DFT (PBEsol) predicts that BaNiSnGe₂ in I4mm, #107 has an intrinsic resistivity at 300 K of 17.2 micro-ohm cm.
DFT (PBEsol) predicts that ZrNi₂Sb in P6₃/mmc, #194 has an intrinsic resistivity at 300 K of 53.9 micro-ohm cm.
DFT (PBEsol) predicts that Y₃NiLi₂Al₃ in P6̄2m, #189 (at the lattice parameters of Y₃NiZn₂Al₃) has an intrinsic resistivity at 300 K of 82.3 micro-ohm cm.
r2SCAN meta-GGA gives Hf₃ZrN₂S₂ in P3m1, #156 (at the lattice parameters of Hf₃ZrC₂S₂) an intrinsic resistivity at 300 K of 41.4 micro-ohm cm.
DFT (PBEsol) predicts that WMoPd₄ in P4/mmm, #123 (remark: doubtful) has an intrinsic resistivity at 300 K of 11.2 micro-ohm cm.
r2SCAN meta-GGA gives ZrNiZnAl in P3̄m1, #164 (at the lattice parameters of ZrNiAuAl) an intrinsic resistivity at 300 K of 95.8 micro-ohm cm.
DFT (PBEsol) predicts that TaV₅ in P3̄m1, #164 (remark: doubtful) has an intrinsic resistivity at 300 K of 37.5 micro-ohm cm.
r2SCAN meta-GGA gives AlB2-type TiB₂ in P6/mmm, #191 an intrinsic resistivity at 300 K of 6.8 micro-ohm cm. In experiments on it, the resistivity is 7 μΩ cm.
DFT (PBEsol) gives ZrAgGe2 in P4/nmm an intrinsic resistivity at 300 K of 27.2 micro-ohm cm.
DFT (PBEsol) gives CaZnIn₅ in P4/mmm, #123 an intrinsic resistivity at 300 K of 13.8 micro-ohm cm.
DFT (PBEsol) predicts that PtAl7 in P-1 has an intrinsic resistivity at 300 K of 12.4 micro-ohm cm.
r2SCAN meta-GGA predicts that TiRu in P4/mmm has an intrinsic resistivity at 300 K of 5.3 micro-ohm cm.
r2SCAN meta-GGA predicts that CaZr₂Pd₂ in I4/mmm, #139 has an intrinsic resistivity at 300 K of 25.8 micro-ohm cm.
DFT (PBEsol) predicts that TaMoAs₂ in Imm2, #44 ((100) biaxial strain, ε = +2%) has an intrinsic resistivity at 300 K of 27.9 micro-ohm cm.
DFT (PBEsol) predicts that Nb₂Ge₃ in I4/mmm, #139 has an intrinsic resistivity at 300 K of 47.7 micro-ohm cm.
DFT (PBEsol) gives ZnSc₂Hf in P4/mmm, #123 (at the lattice parameters of MgSc₂Hf) an intrinsic resistivity at 300 K of 76.6 micro-ohm cm.